DFT results

[HSE06 hybrid DFT] monoclinic HfO2 (P2_1/c, No. 14), La_Hf-La_Hf pair (remark: the host may rearrange around La_Hf–La_Hf(0)): pairing energy (positive = bound) for (La_Hf-La_Hf)^{×} from La_Hf^{×} + La_Hf^{×} = 0.83 eV